Simulation summary

When β-K$_2$CrO$_4$ is calculated with B3LYP, the highest phonon at Γ with LO-TO splitting is 995 cm⁻¹.
We ran HSE06 on Cs$_2$HfF$_6$ (space group P$\bar{3}$m1, No. 164) and found that its highest phonon at Γ with LO-TO splitting is 579 cm⁻¹.
When xenotime TmPO$_4$ is calculated with LDA, the highest phonon at Γ with LO-TO splitting is 1197 cm⁻¹.
We ran r²SCAN+rVV10 on AlSb (space group F$\bar{4}$3m, No. 216) and found that its highest phonon at Γ with LO-TO splitting is 336 cm⁻¹ and its LO phonon at Γ is 336 cm⁻¹. In experiments on it, the zone-centre LO phonon is 340 cm⁻¹ (zincblende).